First-principles data

r2SCAN+rVV10 run on I-exchanged Si(110):H (one H per top Si atom) with 2.4 H per nm² converted to I, 1.25 nm² cell finished: number of broken back bonds in the cell = 0
r2SCAN+rVV10 run on initially bare NiSi(010), in the setting Pnma, whose b is the shortest axis, after adsorbing 0.9 O per nm², 1.13 nm² cell (remark: a rebuilt layer, which a real surface needn't reach; the starting surface has a lower form) finished: number of broken back bonds in the cell = 8